First-principles data

Cu5Al2 in R-3m, (10-11) surface, 11.5 Å film / BEEF-vdW (remark: doubtful: a label or description may not fit the structure that was computed) / work function 4.49 eV
MnRh3Ga2 in P-3m1, (11-20) surface, 6.3 Å film / HSEsol / work function 4.69 eV
monoclinic Sn₂Ni₃Cu₂ in Cm, (010) surface, 5.8 Å film / DFT-LDA / work function 4.35 eV
triclinic Zr₄HfN in P-1, (110) surface, 11.1 Å film / HSE03 / work function 3.58 eV
Ir2Cu3 in R-3m, (10-11) surface, 9.2 Å film / HSE06 hybrid DFT / work function 4.84 eV
hexagonal CdPdLa in P-62m, (10-10) surface, 6.6 Å film / vdW-DF-cx / work function 2.37 eV
tetragonal Mg₂BaSi₂ in I4/mmm, (100) surface, 13.8 Å film / HSEsol / work function 3.18 eV
Zn₄Cu₂Y₃, film with its surfaces parallel to the (001) planes, about 8 Å thick (on the ordered crystal's own axes), with La for the outermost Y / vdW-DF-cx / work function 2.40 eV
orthorhombic Ti₂HfN₂ in Immm, (100) surface, 9.3 Å film / r²SCAN+D3(BJ)-ATM+SOC / work function 3.26 eV
tetragonal SnAu₂BaSb in I-4m2, (100) surface, 4.7 Å film / DFT (PBEsol) / work function 3.61 eV
MoNi3 in P63/mmc, (10-10) surface, 8.7 Å film / r2SCAN meta-GGA / work function 4.64 eV
rhombohedral Bi₂Sb₂Te₃ in R-3m, (11-20) surface, 6.6 Å film / rSCAN / work function 4.61 eV